Calculated properties

| formula | case | functional | remark | apparent activation energy relative to the gas-phase reactant [eV] |
|---|---|---|---|---|
| reaction Ir(CH2CHCHCH2)(Cp)* → Ir(CH2CHCHCH2)* + (Cp)* on Ir(111) precovered with 1.9 (Cp) per nm² | 1.61 nm² cell | optB88-vdW//rev-vdW-DF2 | the same calculation in rev-vdW-DF2 missed its lab check on clean surfaces' barriers; the layer has a lower arrangement that the search missed; any barrier to entering the layer is left out; DFT didn't follow the whole path | -0.06 |
| reaction Ru(chd)(CO)3* → Ru(chd)(CO)2* + CO* on Al-terminated RuAl(100) precovered with 1.2 chd per nm² | 1.61 nm² cell, chd: 1,3-cyclohexadiene | optB88-vdW//rev-vdW-DF2 | the same calculation in rev-vdW-DF2 missed its lab check on clean surfaces' barriers; the saddle has no imaginary mode on a rigid slab; any barrier to entering the layer is left out; DFT didn't follow the whole path | -0.61 |
| Mo((CH$_{3}$)$_{3}$CN)2Cl$_{2}$* -> Mo(CH$_{3}$C(CH$_{2}$)(CH$_{3}$)N)((CH$_{3}$)$_{3}$CN)Cl$_{2}$* + H* on Mo(110) with 14.3×10¹⁴ Zn cm⁻² preadsorbed | 1.75 nm² cell | r2SCAN+rVV10//rev-vdW-DF2 | the same calculation in rev-vdW-DF2 missed its lab check on clean surfaces' barriers | -0.24 |
| TiCl$_{4}$* dissociation to TiCl$_{3}$* + Cl* on the (110) face of Al-terminated Al$_{3}$Ti carrying 3.6 CH$_{3}$CH(CH$_{2}$)CH$_{3}$ per nm² | 1.4 nm² cell | RPBE//rev-vdW-DF2 | the layer rearranges into a higher form than its reference, and a lower one may exist; getting through the layer probably has a higher barrier | 2.75 |
| reaction Ru(CH3)Cp(CO)2* → Ru(CH2)Cp(CO)2* + H* on Ru(0001) precovered with 10.1 O per nm² | 1.59 nm² cell | rev-vdW-DF2 | this method missed its lab check on clean surfaces' barriers; any barrier to entering the layer is left out | 0.27 |
| RhCl(PF3)2* → RhCl(PF3)* + PF3* on Rh(211) precovered with 7.9 O atoms/nm² | 1.78 nm² cell | rev-vdW-DF2 | this method missed its lab check on clean surfaces' barriers; the barrier may be far too high, as the path may not begin at the reactant's lowest pose; the layer rearranges into a higher form than its reference, and a lower one may exist | -2.25 |
| the reaction Al(CH3)2Cl* → Al(CH3)2* + Cl* on Al/Ir-terminated IrAl(110) precovered with 3.9 Al per nm² | 1.02 nm² cell | rev-vdW-DF2 | this method missed its lab check on clean surfaces' barriers | -1.36 |
| dissociation of adsorbed SiCl$_{4}$ into SiCl$_{3}$* and Cl* on Si-terminated TiSi$_{2}$(111) (C54 structure) bearing 10.3 Cl atoms per nm² | 1.36 nm² cell | r2SCAN+rVV10//rev-vdW-DF2 | the same calculation in rev-vdW-DF2 missed its lab check on clean surfaces' barriers; the layer has a lower arrangement that the search missed; the barrier may be too high, as the path starts above the reactants' lowest state; the surface itself rearranges; counts from the reactant's rearranged layer; the top may be too high, as its layer is in a higher form than the reactant's; may include a further rebuilding of the surface; the barrier may be too low, as DFT didn't follow the whole path | 1.92 |